Computed values

Q: What does r2SCAN+D3(BJ) give for 3R-tantalum diselenide (R3m, No. 160)?
A: The density of states within about 0.4 eV of the Fermi energy is 0.629 states/eV per atom.

Q: What does HSE06 hybrid DFT give for a neutral tellurium vacancy (site 3 of 5) in Ge8SSe2Te5 (P1, No. 1) (48-atom simulation cell)?
A: The calculated widest band gap in the vicinity of the Fermi level is 0.299 eV and the calculated HOMO-LUMO energy gap ΔEHL is 0.299 eV.

Q: What does DFT (PBEsol) give for the (101) surface of Fe2CoB2 (P4/mbm) (6.3 Å film)?
A: The mean nearest-neighbour (NN) spacing is 1.969 angstrom, the z_max − z_min of the slab's atomic positions is 5.628 angstrom and the minimum distance between any two atoms is 1.787 angstrom.

Q: What does r2SCAN meta-GGA give for silver at the zinc position in ZnNaRbS2 (C2/c, No. 15) (substituted fraction x = 1/6)?
A: The substitutional energy is 2.38 eV.

Q: What does r2SCAN+rVV10 give for the V2TiHfO8(010) surface (Cmmm, No. 65) (9.9 Å thin film)?
A: The magnetic moment per atom is 0.17 μ_B/atom.

Task: estimate the r2SCAN meta-GGA result for a neutral palladium vacancy (site 2 of 4) in Tl9Pd13 (P-3m1, No. 164) (in the thallium-rich limit, using a cell of 44 atoms).
Answer: defect formation energy 0.44 eV

Q: What does PET-OMat-S (machine-learned potential) give for the Cr2W(10-10) surface (P63/mmc, No. 194) (8.2 Å thin film)?
A: The surface energy is 3.20 J/m2.

Task: estimate the optB88-vdW result for AlInScY (P4mm, No. 99).
Answer: density of states within about 0.4 eV of the Fermi energy 0.647 states/eV per atom

Task: estimate the r2SCAN+D3(BJ) result for Pt2TaSe2S3Te (Cm, No. 8).
Answer: density of states within about 0.4 eV of the Fermi energy 0.253 states/eV per atom and enthalpy of mixing ΔH_mix from the Cm end members TaPt2Se5Te and TaPt2S5Te -29.70 meV atom⁻¹

Q: What does LDA+SOC give for gallium at the germanium position in Ir2Mg4GeSi (P-6m2, No. 187) (substituted fraction x = 1/4) (remark: doubtful: it includes the strain energy of another functional's geometry)?
A: The substitutional energy is 0.16 eV.

Task: estimate the optB88-vdW result for tin at the titanium position in r-Al2Ti (substituted fraction x = 1/8).
Answer: density of states within about 0.4 eV of the Fermi energy 0.525 states/eV per atom

Q: What does r2SCAN meta-GGA give for Al substituting for Sn (4-fold site) in BaIr2Sn2 (Cmme) (1 in 12)?
A: The cell parameter a is 6.450 angstrom, the b lattice parameter is 6.443 angstrom, the cell length c is 11.07 angstrom, the average distance from the dopant site to its 4 nearest neighbors is 2.589 angstrom and the ΔV/V (per-atom volumes) is -1.105 %.